First-principles data

| crystal | symmetry | functional | remark | result |
|---|---|---|---|---|
| 1L-MoSSe/1L-MoSe2 | - | r²SCAN+rVV10 with HSE06 band edges | - | band offset CBM(MoSSe) − CBM(MoSe2) 0.175 eV |
| film of CaO (100) [Fm-3m] on Na2PtO2 (010) [Immm], fit 2 | - | r²SCAN+rVV10 with HSE06 band edges | - | band offset VBM(CaO) − VBM(Na2PtO2) -0.924 eV; band offset CBM(CaO) − CBM(Na2PtO2) 1.20 eV |
| P4mm BaTiO3(100) on P63mc CdS(10-10) | - | r²SCAN+rVV10 with HSE06 band edges | - | band offset VBM(BaTiO3) − VBM(CdS) -1.44 eV; band offset CBM(BaTiO3) − CBM(CdS) -0.349 eV |
| YGe (001) [Cmcm]/AlGaN2 (010) [Pmc21] [wurtzite (10-10)] stack | - | r²SCAN+rVV10 | this method failed a lab check: work of separation | work of separation 2.47 J/m2 |
| film of Nd2O3 (0001) [P-3m1] on Ca2SnO4 (010) [Pbam] | - | r²SCAN+rVV10 with HSE06 band edges | 4f levels left out | band offset VBM(Nd2O3) − VBM(Ca2SnO4) 0.315 eV; band offset CBM(Nd2O3) − CBM(Ca2SnO4) 1.11 eV |
| PbYTaO6 | P21/c | r²SCAN | - | B0 129 GPa |
| 4H-SiC covered by a-La0.6Al0.4O1.5 | - | r²SCAN | a learned potential made the glass | insulator density 5.11 g/cc; insulator ε∞ 3.59 |
| CdO (100) [Fm-3m]/Gd3NbO7 (010) [Cmcm] stack | - | r²SCAN+rVV10 | - | work of separation 0.798 J/m2; shortest nearest-neighbour distance across the interface 2.03 Å; interface dipole -1.25 eV |
| P63/mmc PtSb(10-10) on Cmcm YGe3(021) | - | r²SCAN+rVV10 | - | work of separation 1.40 J/m2; shortest nearest-neighbour distance across the interface 2.41 Å; ΔΦ (PtSb relative to YGe3) 0.130 eV |
| Hf2SnO6 | P42/mnm | r²SCAN | - | B0 220 GPa |
| ZnS (110) [F-43m]/CuAlSe2 (110) [I-42d] stack | - | r²SCAN+rVV10 | - | work of separation 1.24 J/m2; shortest nearest-neighbour distance across the interface 2.25 Å; interface dipole -0.268 eV |
| In2S3 (001) [I41/amd]/BaMoO4 (001) [I41/a] stack | - | r²SCAN+rVV10 | - | work of separation 0.692 J/m2; shortest nearest-neighbour distance across the interface 2.25 Å; interface dipole 0.972 eV |
| P63/mmc Ru(0001) on C2/c CaGa4O7(100) | - | r²SCAN+rVV10 with HSE06 band edges | this method failed a lab check: a barrier's change between two metals on one substrate | n-type Schottky barrier height 1.70 eV; p-type Schottky barrier height 2.78 eV |
| Pd (100) [Fm-3m]/4H SiC (11-20) stack | - | r²SCAN+rVV10 | - | shortest nearest-neighbour distance across the interface 2.06 Å; interface dipole -0.181 eV |
| La on top of BP (001) | - | r²SCAN | - | interfacial energy σ -1.56 J/m2 |
| Fm-3m SrF2(110) on P-4m2 InGaP2(100) [zincblende (110)] | - | r²SCAN+rVV10 | - | work of separation 0.753 J/m2; shortest nearest-neighbour distance across the interface 2.28 Å; interface dipole -2.19 eV |